## Sc₂Au₃In (space group P3̄m1, #164)
vdW-DF3-opt2 results
density of states within about 0.4 eV of the Fermi level: 0.528 states/eV per atom

## Y₂PdGa (space group P2₁/m, #11), neutral Y-site vacancy (V(Y)) (next to 4 Ga and 3 Pd), 32-atom supercell
DFT-PBEsol results
density of states within about 0.4 eV of the Fermi level: 0.725 states/eV per atom

## Bi2Sb4SeTe8 (space group C2/m)
rVV10 results
formation energy: -0.17 eV per atom

## Zr₄PtGa (space group P4/mcc, #124)
PET-OMat-S (machine-learned potential) results
volume: 20.5 Å³ per atom

## CoGaGe (space group P4/nmm, #129), (100)-oriented surface, slab thickness = 3.9 Å
DFT-PBEsol results
remark: doubtful
largest spin moment on one atom: 0.000 μB

## palladium triphosphide (space group Im3̄, #204), P-site B (B(P)), 1 out of 24
DFT-r2SCAN results
density of states within about 0.4 eV of the Fermi level: 0.368 states/eV per atom

## Hf₅AgSn₃ (space group P6₃/mcm, #193), neutral Hf on the Sn site (Hf(Sn)), pure-element reservoirs, 36-atom supercell
SevenNet-l3i5 (machine-learned potential) results
formation energy: 1.49 eV

## CaZnW₂O₈ (space group I4̄, #82)
DFT-PBEsol results
remark: doubtful: the cell and its end members may not have kept one structure
energy of mixing from CaWO4 and ZnWO4 in the I41/a structure: 29.50 meV/atom

## Cu₂CdSiSe₂Te₂ (space group C2, #5), Si-site Bi (Bi(Si)), 1 out of 5
DFT-HSE06 results
remark: doubtful
net spin moment of the cell: 1 μB

## CaCrMoO6 (space group Cm)
PET-OMat-S (machine-learned potential) results
bulk modulus: 37 GPa

## TaWC₂, thin film exposing the (112̄0) face, thickness of about 7 Å, with substitution of the outermost Ta by Ti
DFT-HSE06 results
calculated band gap: 0.00 eV

## YbMn2Ge2 (space group I4/mmm), (100) surface, 3.9 Å film
DFT-r2SCAN results
remark: doubtful: it includes the strain energy of another functional's geometry
surface energy: 1.39 J/m²

## YSc2N3 (space group Cmcm)
PET-MAD-S 1.6 (machine-learned potential) results
formation energy: -2.00 eV per atom

## BaSb2B2O7 (space group R32), Al substituting for B, 1 in 6
DFT-HSE06 results
remark: doubtful: the cell isn't fully relaxed
calculated widest gap near the Fermi level: 3.739 eV
calculated gap between filled and empty levels: 3.739 eV

## MgTiTa₂O₈ (space group C2, #5), neutral Ta-site vacancy (V(Ta)) (6-fold site), 24-atom supercell
r²SCAN+D3(BJ) results
net spin moment of the cell: 5 μB
largest spin moment on one atom: 1.087 μB

## FeCo₄Ni₄ (space group I4/mmm, #139)
PET-OMat-S (machine-learned potential) results
formation energy: -0.02 eV per atom